First-principles data

Task: estimate the B3LYP-D4/C-PCM with no outer waters result for [Ce(C6H5O7)(OH)(H2O)4]⁻(aq) (distorted dodecahedral, doublet, ligand bound by 1 alcohol OH and 2 carboxyl O, protonated at coordinated alcohol O; ligand, in any protonation state: citrate).
Answer: shortest Ce–O(carboxyl) bond length 2.449 Å, longest Ce–O(carboxyl) bond length 2.470 Å, Ce–OH (ligand alcohol) bond distance 2.534 Å, bond distance between cerium and the hydroxyl oxygen 2.312 Å, d_min(Ce–OH2) 2.634 Å and Ce–H2O bond length (max) 2.843 Å